Computed values

Within MACE-MPA-0 (machine-learned potential), Ni$_{4}$Pt$_{5}$CoFe$_{2}$ in P1 is found to have a V/N of 13.4 Å³ per atom. Within r2SCAN+D3(BJ), the (110) surface of RuPt5 in P4/mmm (7.7 Å film) is found to have a surface energy per unit area of 2.76 J/m^2. Within r2SCAN meta-GGA, neutral potassium on the rubidium site in PdKRbBr$_{4}$ in Pmmm (28-atom cell, from the pure elements) is found to have an E$_{f}$ of 0.08 eV. Within r2SCAN meta-GGA, SnTlTi$_{6}$C$_{2}$ in Fm$\bar{3}$m is found to have a bulk modulus B$_{0}$ of 158 GPa. A (11$\bar{2}$0)-oriented surface of SnCa$_{2}$Te$_{3}$ in P$\bar{3}$m1 (13.4 Å film) was studied in MS1, where its IP equals 4.31 eV. Within HSE06 hybrid DFT, the (100) surface of MgZrRh in P4/nmm (13.0 Å film) is found to have a theoretical band gap of 0.00 eV. Within r2SCAN meta-GGA, the (110) surface of Ba2FeBiO6 in Fm-3m (11.7 Å film) (remark: not the ground state) is found to have a theoretical band gap of 0.00 eV. Within HSE06 hybrid DFT, a neutral vacant tellurium site (site 3 of 3) in SnPb$_{6}$Se$_{4}$Te$_{3}$ in Cm (42-atom cell, from the pure elements) (remark: doubtful: it includes the strain energy of another functional's geometry) is found to have an E$_{f}$ of 2.15 eV. A (010)-oriented surface of NaCs$_{3}$Te$_{4}$ in Immm (16.1 Å film) was studied in PBEsol+D3, where its electron work function equals 3.10 eV. Within DFT-LDA, BiAuAg$_{2}$Ca$_{4}$ in R$\bar{3}$m (remark: doubtful: it includes the strain energy of another functional's geometry) is found to have an E$_{mix}$ (ref. Ca$_{4}$Ag$_{3}$Bi and Ca$_{4}$Au$_{3}$Bi, both R$\bar{3}$m) of -10.32 meV per atom. Within r2SCAN meta-GGA, the (100) surface of Ti5WGe2Si2 in Cmmm (7.1 Å film) is found to have an electron work function of 3.88 eV. Sn$_{2}$TaS$_{3}$Se$_{3}$ in Cm was studied in HSE06+D3(BJ) (remark: doubtful: the average over energy may be far from the value at the Fermi level itself, and can even change the other way), where its density of electronic states g(E) within roughly 0.4 eV on either side of the Fermi level equals 0.131 states/eV per atom. Within Stillinger-Weber (force field), Zn$_{2}$Cd$_{2}$S$_{3}$Te in R3m is found to have a V/N of 24.0 Å³ per atom. BaSrZn6In in P3m1 was studied in SevenNet-l3i5 (machine-learned potential), where its ΔH$_{f}$ equals -0.22 eV per atom. Within HSE06 hybrid DFT, HgAg$_{2}$SiS$_{4}$ in Pmn2$_{1}$ is found to have a crystallographic density D$_{x}$ of 5.269 g/cc, a mean distance to the closest neighbouring atom of 2.285 Å, a lattice parameter a of 7.699 Å, a unit cell dimension b of 7.076 Å, a c-axis length of 6.625 Å and an average distance from Ag to its 4 nearest neighbors of 2.569 Å. Within r2SCAN meta-GGA, a nickel atom occupying an arsenic lattice site (site 1 of 3) in Mo$_{4}$As$_{3}$P in Pm (1 in 12) is found to have a substitution energy of 1.56 eV. A neutral Se vacancy in a sheet of Ta5Se2 (28-atom cell) was studied in r2SCAN meta-GGA, where its density of electronic states g(E) within roughly 0.4 eV on either side of the Fermi level equals 0.585 states/eV per atom. A neutral vacant indium site (site 2 of 2) in In$_{2}$ScRbCl$_{6}$ in R3 (30-atom cell) was studied in RS-DDH, where its theoretical E$_{LUMO}$ − E$_{HOMO}$ equals 2.189 eV, its total spin moment per cell equals 1 Bohr magnetons and its maximum local spin moment equals 0.391 Bohr magnetons. Within WC, PtCs$_{2}$Cl$_{2}$Br$_{2}$ in Pmm2 (remark: doubtful: it includes the strain energy of another functional's geometry) is found to have a ΔH$_{f}$ of -1.35 eV per atom. A boron atom occupying a carbon lattice site (site 4 of 7) in Zr$_{3}$Hf$_{4}$C$_{7}$ in Cm (1 in 21) was studied in r2SCAN+D3(BJ), where its density of electronic states g(E) within roughly 0.4 eV on either side of the Fermi level equals 0.153 states/eV per atom. A (11$\bar{2}$0)-oriented surface of TaCaN$_{2}$ in R$\bar{3}$m (9.4 Å film) was studied in DFT (PBEsol), where its electron work function equals 2.45 eV. Within r2SCAN meta-GGA, PtNbTa$_{4}$ in Amm2 is found to have a V/N of 17.4 Å³ per atom. InSb2S4F in C2/m was studied in r2SCAN+D4 (remark: doubtful: it includes the strain energy of another functional's geometry), where its ΔH$_{f}$ equals -0.83 eV per atom. Within r2SCAN meta-GGA, neutral nitrogen in an interstitial position in In$_{3}$PtIr$_{2}$Mg$_{3}$ in P$\bar{6}$2m (27-atom cell) is found to have a largest displacement of a host atom of 0.291 Å. An indium atom occupying a hafnium lattice site in pyrochlore Hf$_{2}$Gd$_{2}$O$_{7}$ (1 in 8) was studied in r2SCAN meta-GGA, where its total spin moment per cell equals 55 Bohr magnetons and its maximum local spin moment equals 6.924 Bohr magnetons. Within r2SCAN meta-GGA, Cr$_{4}$Mo$_{3}$ in I4/mmm is found to have a lattice parameter a of 2.983 Å, a c-axis length of 20.90 Å, a crystallographic density D$_{x}$ of 8.858 g/cc, a mean distance to the closest neighbouring atom of 2.553 Å and a shortest interatomic distance d$_{min}$ of 2.527 Å. wulfenite (MoPbO$_{4}$) in I4$_{1}$/a was studied in HSE06 hybrid DFT, where its theoretical band gap equals 3.96 eV. Within HSE06 hybrid DFT, a (010)-oriented surface of Ga$_{2}$MnO$_{4}$ in C2/m (7.5 Å film) (remark: not the ground state) is found to have a conduction band minimum below the vacuum level of 3.26 eV. Within DFT (PBEsol), S substituting for F (site 2 of 3) in FrY2F7 in Cmmm (1 in 21) is found to have a total spin moment per cell of 1 Bohr magnetons and a maximum local spin moment of 0.730 Bohr magnetons. An aluminum atom occupying a silicon lattice site (site 1 of 3) in MoCo$_{2}$Si$_{3}$ in R3m (1 in 12) was studied in DFT-LDA (remark: doubtful: it includes the strain energy of another functional's geometry), where its substitution energy equals 0.47 eV. A neutral germanium interstitial in GaNi$_{3}$La$_{2}$Ge$_{4}$ in P$\bar{4}$m2 (30-atom cell) was studied in r2SCAN meta-GGA, where its largest displacement of a host atom equals 0.808 Å. Within DFT (PBEsol), Pd$_{6}$Sr$_{2}$Ge$_{3}$ in P31m is found to have a density of electronic states g(E) within roughly 0.4 eV on either side of the Fermi level of 0.487 states/eV per atom.